Simulation summary

Task: estimate the HSE06 result for Co on B's site in BN in F-43m (charge +1, spin 1/2, about Cs symmetry, nucleus: N with 3 B at 1.52 to 1.57 Å and 1 Co at 1.74 Å, 1.74 Å from the atom with the most spin).
Answer: ¹⁴N HFC principal value Aii (lowest in magnitude) 1.15 MHz, ¹⁴N principal hyperfine coupling constant (middle by magnitude) 2.63 MHz, largest-magnitude principal value of the ¹⁴N hyperfine tensor 22.2 MHz and core spin-polarisation contribution to the ¹⁴N Fermi contact term -5.06 MHz

Q: What does HSE06 give for Au on Al's site in wurtzite AlN in P63mc (charge -1, spin 1/2, about C3v symmetry, nucleus: N with 3 Al at 1.81 to 1.84 Å and 1 Au at 2.20 Å, 2.2 Å from the atom with the most spin, mean of 3 alike)?
A: The ¹⁴N HFC principal value Aii (lowest in magnitude) is -0.60 MHz, the ¹⁴N principal hyperfine coupling constant (middle by magnitude) is -0.70 MHz, the largest-magnitude principal value of the ¹⁴N hyperfine tensor is 9.18 MHz and the core spin-polarisation contribution to the ¹⁴N Fermi contact term is -3.00 MHz.

Q: What does HSE06 give for a gold dopant on a gallium site (Au_Ga) in alpha-GaN (charge -1, spin 1/2, about C3v symmetry, nucleus: N with 3 Ga at 1.92 Å and 1 Au at 2.15 Å, 2.15 Å from the atom with the most spin)?
A: The ¹⁴N HFC principal value Aii (lowest in magnitude) is 17.3 MHz, the ¹⁴N principal hyperfine coupling constant (middle by magnitude) is 17.3 MHz, the largest-magnitude principal value of the ¹⁴N hyperfine tensor is 65.1 MHz and the core spin-polarisation contribution to the ¹⁴N Fermi contact term is -16.1 MHz.